At the HSE06 level, KRbAsOF5 in Imm2 shows an average distance between K and its 12 nearest neighbours of 3.046 Å.